DFT results

Formula, Symmetry, System, Functional, Remark, Result
amorphous In-Ga-Zn-O (In:Ga:Zn = 1:1:2), -, "In atom (neighbours O at 2.03, 2.05 and 2.05 Å; H at 1.81 Å; nearest metal Zn at 3.10 Å; 1.81 Å from the defect) at an O vacancy holding one H (charge +1; as H on metal; the missing O was bonded to 1 In, 1 Ga and 2 Zn; nearest metals In at 2.0 Å, Zn at 2.3 Å, Zn at 2.4 Å, Ga at 2.7 Å and Zn at 3.5 Å)", HSE06 ΔSCF on r2SCAN geometries, "not checked against measurements; a learned potential made the glass; includes a lasting rearrangement of the glass; without the cell's charged background, about 0.2 eV higher per unit of positive charge", "E_B(In 3d) − ⟨E_B(In 3d, defect-free film)⟩ 0.65 eV"
free pair of neutral magnesium and chlorine atoms, -, "lowest electronic state found, head-on collision, vs. center-of-mass energy", scalar-relativistic PBE0, not checked against measurements, minimum approach distance at an energy of 1 eV 1.638 angstrom; minimum approach distance at an energy of 3 eV 1.564 angstrom; minimum approach distance at an energy of 10 eV 1.403 angstrom; minimum approach distance at an energy of 30 eV 1.171 angstrom; minimum approach distance at an energy of 100 eV 0.846 angstrom; minimum approach distance at an energy of 300 eV 0.609 angstrom
ferroelectric lithium tantalate, R3c, Ga atom occupying a Ta lattice site (Ga_Ta), r2SCAN with HSE06 band edges, the carriers may be the host's own; a charge may not be stable; a further charge may be stable, most positive stable charge 4 e
W(110) with a terrace F density of 3.5 per nm², -, "etch step *WF4 + *F → WF5(g) (the W is an adatom, and takes F from the terrace), 1.13 nm² slab cell", r2SCAN+rVV10, the reference surface isn't in its lowest form; the surface rearranged as it relaxed, ΔE_ZPE for the activation barrier 0.02 eV
CH3CHC adsorbate on Mo(321), -, -, rev-vdW-DF2, this method missed its lab check, formation energy w.r.t. CH4(g) + H2(g) 1.56 eV
amorphous In-Ga-Zn oxide (In:Ga:Zn = 4:2:3), -, "O atom (of a hydroxyl; neighbours In at 2.20 Å (which has 5 O), In at 2.25 Å (5 O); H at 0.972 Å; 0.97 Å from the defect) at an O vacancy holding two H (charge +2; as one H on metal and a hydroxyl; the missing O was bonded to 4 In; nearest metals In at 2.1 Å, In at 2.3 Å, In at 2.6 Å, In at 2.6 Å and In at 3.3 Å)", r²SCAN, such values missed their lab check; a learned potential made the glass, ¹⁷O NMR quadrupolar coupling parameter C_Q -5.99 MHz; EFG asymmetry parameter η 0.52
"anatase TiO2:Be,Ta (1 Be and 2 Ta at Ti sites, 8-formula-unit cell)", -, "most stable of the configurations tested, unstressed, P1 space group, axes in the ideal anatase setting with a ≤ b", PBEsol, "not checked against measurements; the cell is polar, so this may be a frozen ferroelectric's response; includes local shifts around the defects", formal-charge ionic polarization 9.8 μC cm⁻²
(101) face of α-cristobalite (SiO2) bearing 4.9 single silanols (≡Si–OH) per square nanometre, -, "reaction O-SiH2I* + NH2 → O-SiHI* + NH3 (hydrogen abstraction by a radical; following O-H* + SiH2I2 → O-SiH2I* + HI; the grafted Si is bonded to one O of the surface), A_cell = 1.63 nm²", transition-state theory on HSE06-D3(BJ)//r2SCAN+rVV10 with a CCSD(T) cluster correction, not checked against measurements; depends by tenths of an eV on whether the radical is hydrogen-bonded; depends on whether the radical takes a hydrogen bond, base-10 logarithm of the forward reaction rate (s⁻¹ per vacant site) for the gaseous reactant at 1 Torr and 200 °C 4.8; base-10 logarithm of the forward reaction rate (s⁻¹ per vacant site) for the gaseous reactant at 1 Torr and 300 °C 4.4; base-10 logarithm of the forward reaction rate (s⁻¹ per vacant site) for the gaseous reactant at 1 Torr and 400 °C 4.1; lg(k/s⁻¹) for passage over the barrier from the adsorbed state at 100 °C 8.3; lg(k/s⁻¹) for passage over the barrier from the adsorbed state at 200 °C 9.0; lg(k/s⁻¹) for passage over the barrier from the adsorbed state at 300 °C 9.5
free pair of neutral oxygen and zinc atoms, -, "lowest electronic state found, relative to the separated-atom limit", scalar-relativistic Hartree-Fock, not checked against measurements, interatomic potential at 0.9 Å 53.98 eV; interatomic potential at 1 Å 33.11 eV; interatomic potential at 1.1 Å 19.95 eV; interatomic potential at 1.2 Å 11.68 eV; interatomic potential at 1.3 Å 6.644 eV; interatomic potential at 1.4 Å 3.648 eV
regular O atom near the a-Al2O3/a-InGaZnO4 interface, -, "3.9 Å into the amorphous InGaZnO4 from interface 2, total charge +1, reaction: O-H → H on another O, sought towards the channel's middle", r²SCAN, one path at one site in one model; may include a change elsewhere in the stack; the reactants have a lower arrangement; not checked against measurements, E_TS − E_IS 0.17 eV
In2O3 in the amorphous phase, -, "O atom (neighbours In at 2.09 Å (which has 6 O), In at 2.15 Å (6 O), In at 2.18 Å (6 O), In at 2.32 Å (6 O)), defect-free quenched configuration #2, spectral broadening 1 eV, measured ZnO peak used as the energy calibration standard", LAK with a full core hole on r2SCAN geometries, not checked against measurements; a learned potential made the glass, "σ_peak (O K-edge absorption, 1st of 2 peaks) 1.01 Mb; O K-edge absorption cross section at the 2nd of 2 peaks 0.89 Mb"
4H-silicon carbide, -, "W atom occupying a C lattice site (W_C), 4H, neutral W_C(h), relaxed off-center, W_i–V_C-like", PBEsol (partly with r2SCAN force constants) + T-matrix, "not checked against measurements; from a small supercell, whose images affect the defect strongly", resonance frequency for phonon scattering 3.5 THz
non-crystalline InGaZnO4 formed by cooling at 270 kelvin per picosecond, -, "In atom (bonded to 6 O; 2.69 Å from the defect) at interstitial H (charge -1; as a hydroxyl; nearest metals Zn at 2.5 Å, In at 2.7 Å, Ga at 2.9 Å, In at 3.0 Å and In at 3.0 Å)", r²SCAN, "not checked against measurements; a learned potential made the glass; it may ionize in a larger cell; metals trap two of the electrons, and in HSE06 such forms are almost never as stable as charge +1; without the cell's charged background, about 0.2 eV higher per unit of positive charge; with the core hole its sign may differ", "In 1s binding energy shift in the initial-state approximation, relative to the In mean in the pristine film -0.14 eV; initial-state In 1s core-level shift (CLS) from the same atom's binding energy in the pristine structure -0.35 eV"
ZnEt2 adsorbed on bare Cu2O(111), -, "coverage 0.81 per nm², intact", ωB97M-V//r2SCAN+rVV10, "not checked against measurements; at best metastable, as a reacted form is lower in r2SCAN+rVV10", binding energy to the surface (negative if bound) -1.90 eV
gas-phase reaction TiCl4 + SiH4 → TiHCl3 + SiH3Cl, -, -, ωB97M(2)//PBE0-D3(BJ), not checked against measurements, "H_TS − ΣH(separated reactants) at 298 K, one step 129.2 kJ/mol"
Cr segregated at the Σ7 (21-30)[0001] symmetric tilt grain boundary in hcp Ru, -, solute coverage of one atom per 0.61 nm², RPBE, the same calculation in r2SCAN missed its lab check, min E_seg vs. substitutional solute in bulk Ru (E_seg < 0: segregation favored) -0.13 eV
carbon at a Σ = 27 (115)[1-10] symmetrical tilt boundary in an fcc copper bicrystal, -, "site of lowest segregation energy, one solute atom per 1.00 nm²", r²SCAN, -, closest C-Cu separation at the solute atom 1.96 angstrom; net atomic charge of the C solute (Bader) -1.03 e; atomic volume of the C solute (Voronoi) 7.2 Å³
a free-standing (011) film of 4 cation layers cut from polar orthorhombic (Pca21) Hf0.5Zr0.5O2, -, "polar axis c, Hf and Zr in alternate planes, with 3 H2O taken up on each face and 1 × (H⁺ taken off on the positive face and H⁺ added on the negative face) per 37 Å² cell", r2SCAN+rVV10, not checked against measurements, average bond length of 3-fold coordinated O at the positive polar surface 2.08 angstrom; mean Bader partial charge on oxygen atoms bridging 3 cations at the face toward which the polarization points -1.29 e; ⟨d(M–OH)⟩ for OH bound to 1 cation on the P+ face 2.09 angstrom; average QTAIM charge of OH with 1 cation neighbor at the surface with positive polarization charge -0.69 e; average M–OH distance for OH bridging 2 metal centers on the P+ side 2.19 angstrom; average Bader charge of OH coordinated to 2 cations on the positively polarized surface -0.71 e
RuBr(g) + e⁻ → Ru⁻(g) + Br(g), -, -, ωB97M-V//ωB97X-D3(BJ), not checked against measurements; an atom's spin-orbit lowering may be too small, thermochemical onset at 0 K 2.45 eV
"ClF3 adsorbed on the hydroxylated (10-10) surface of wurtzite ZnO carrying 3.0 terminal OH, 3.0 bridging OH and 3.0 H2O per nm²", -, "molecular adsorption, coverage 0.75 nm⁻²", r2SCAN+rVV10, "not checked against measurements; partly dissociated, with a bond stretched by over 18%; at best metastable, as a reacted form is lower in r2SCAN+rVV10; a bond of the surface opens", binding energy to the surface (negative if bound) -1.23 eV
amorphous Ga-Zn oxide (Ga:Zn = 1:5), -, "O atom (bonded to 1 Ga and 3 Zn at 1.86 to 2.23 Å), defect-free, quenched sample 2", LAK on r2SCAN geometries, such values missed their lab check; a learned potential made the glass, ¹⁷O NMR quadrupolar coupling parameter C_Q -1.30 MHz
"Tl-doped SiGe (F-43m, 7.3×10²⁰ cm⁻³, 3.12% of Si sites substituted)", -, "long-range-ordered alloy, regularly spaced neutral dopants, constrained to the pristine r2SCAN cell, no SO coupling", TASK on r2SCAN geometries, not checked against measurements, depth of the Fermi level below the VBM 0.291 eV; conduction band edge energy measured from the Fermi level 1.226 eV
gaseous MoCpH(CO), -, name: carbonyl(cyclopentadienyl)hydridomolybdenum, binary-encounter-Bethe (BEB) theory on Hartree-Fock orbitals with an ωB97M-V threshold, not checked against measurements; Hartree-Fock's electronic state may differ from DFT's, peak electron-impact total ionization cross section (TICS) 19.9 Å²; incident electron energy at maximum ionization cross section 74 eV
"V_O defect in amorphous In-Zn oxide, In/Zn = 1/3", -, "electron chemical potential at the CBM, 27 sampled sites that can bind excess electrons", HSE06, a learned potential made the glass; not checked against measurements, fraction of sites with stable charge state +2 81 %; fraction of sites with stable charge state 0 19 %
(10-11) twin boundary in corundum Al2O3, -, -, PBEsol, not checked against measurements; a lower structure may exist, "grain-boundary energy, γ_GB 1.186 J/m2"
the gas-phase dissociation Ta(OMe)5⁻ → Ta(OMe)4⁻ + OCH3, -, -, ωB97M-V//ωB97X-D3(BJ), not checked against measurements; the ion is at best metastable, 0 K dissociation energy 3.49 eV
single Ir atom on freestanding monolayer 1H-WS2 with a V_W defect, -, -, HSE06+rVV10 on r2SCAN+rVV10 geometries, the same calculation in r2SCAN+rVV10 missed its lab check, "−ΔE_ads at the most stable site, relative to the free atom 10.65 eV; energy at the most stable site relative to an adatom on the pristine sheet -7.96 eV"
aqueous cleavage of the Si-O bond of SiF2-O in the ring SiF2O(SiH2O)2 (a cluster model of strained SiO2) by HF with H3O⁺, -, "explicit solvation by 3 extra waters, 1 molar etchant in preassociated form, associative channel", ωB97M-V/C-PCM//B3LYP-D4, this method missed its lab check, "free energy of the pre-reaction complex with respect to the isolated reactants at 25 °C 34.6 kJ/mol; G_rel of the Si–F bond-forming, H-transfer transition state TS1 (25 °C, zero at separated reactants) 84.2 kJ/mol; ΔG(INT1, adduct) at 25 °C relative to separated reactants 80.9 kJ/mol; G_rel of intermediate 2 (adduct, 25 °C, reference: reactants at infinite separation) 40.4 kJ/mol; ΔG_PC relative to isolated reactants (T = 25 °C) 15.1 kJ/mol"
gas-phase reaction HfCp2Cl2 + SiH(OSiH3)3 → Hf(Si(OSiH3)3)CpCl2 + CpH, -, second reactant: a molecular model of a hydride; surface modeled: silica, ωB97M-V//ωB97X-D3(BJ), -, Eckart tunneling coefficient of the highest-lying transition state at 100 °C 1; Eckart tunneling coefficient of the highest-lying transition state at 200 °C 1; Eckart tunneling coefficient of the highest-lying transition state at 300 °C 1; Eckart tunneling coefficient of the highest-lying transition state at 400 °C 1
gaseous AlCl3(NHMe2)⁺, -, "doublet, in loosely held pieces, cation of: trichloro(dimethylamine)aluminium", ωB97X-D3(BJ), -, ZPE correction 2.621 eV
the gas-phase reaction RhCl → Rh + Cl, -, -, a collision-limit estimate on CCSD(T)//PBE0-D3(BJ), not checked against measurements; spin-orbit coupling is treated only roughly; a ground state's spin is unsure; the program warned about an electronic state, upper limit of log10 k∞ (k∞ in s⁻¹) at 200 °C -27.2; upper limit of log10 k∞ (k∞ in s⁻¹) at 300 °C -19.9; upper limit of log10 k∞ (k∞ in s⁻¹) at 400 °C -14.8
gaseous TiOI2, -, name: diiodooxotitanium, ωB97X-D3(BJ), -, Hirshfeld partial charge on titanium 0.58 e; Hirshfeld partial charge on oxygen -0.33 e; charge on each iodine atom by Hirshfeld partitioning -0.12 e